Computed values

SrTi2SnO6 (space group Fm-3m) / MACE-MPA-0 (machine-learned potential) / lowest optical phonon at the zone centre (negative if imaginary): -166.2 cm⁻¹
Sn₂CGe (space group #160), under biaxial strain of +2.25% in the (0001) plane / MACE-MPA-0 (machine-learned potential) / volume: 22.8 Å³/atom
Ni₂GaBi (space group #31), under biaxial strain of -0.8% in the (001) plane / revPBE / density of states within about 0.2 eV of the Fermi level: 0.600 states/eV per atom
CaSnCdO₃ (space group #99) / LDA / volume: 15.5 Å³/atom